Computed values

crystal & symmetry & system & method & remark & result \\
\hline
4H-SiC & - & cobalt replacing silicon, 4H polytype, charge -2, spin 3/2, on the hexagonal site of Si, about C3v symmetry, nucleus: C with 4 Si at 1.87 to 1.91 Å, 4.78 Å from the atom with the most spin, mean of 3 alike & r2SCAN on HSE06 geometries & in a test radical the isotropic part was over 25% off the all-electron value & isotropic ¹³C hyperfine coupling a 1.89 MHz; axial ¹³C hyperfine coupling b (A∥ = a + 2b) 0.28 MHz \\
C & Fd$\bar{3}$m & substitutional fluorine impurity, charge -2, spin 1/2, about Cs symmetry, nucleus: C with 4 C at 1.53 to 1.55 Å, 2.33 Å from the atom with the most spin, mean of 2 alike & HSE & - & isotropic ¹³C hyperfine coupling a 32.4 MHz; axial ¹³C hyperfine coupling b (A∥ = a + 2b) 3.17 MHz; net spin on the atom (in its Voronoi cell) 0.027 electrons; net s spin on the atom (in its PAW sphere) 0.005 electrons; net p spin on the atom (in its PAW sphere) 0.014 electrons \\
α-quartz SiO$_2$ & P3$_2$21 & carbon–aluminum complex ($\mathrm{C_{Si}}$–$\mathrm{Al_{Si}}$), charge 0, spin 1/2, about C1 symmetry, nucleus: C with 3 O at 1.24 to 1.30 Å, part of the defect, 2.52 Å from the atom with the most spin & DD-PBE0 on HSE06 geometries & - & isotropic ¹³C hyperfine coupling a -0.07 MHz; axial ¹³C hyperfine coupling b (A∥ = a + 2b) 0.99 MHz; net spin on the atom (in its Voronoi cell) -0.002 electrons \\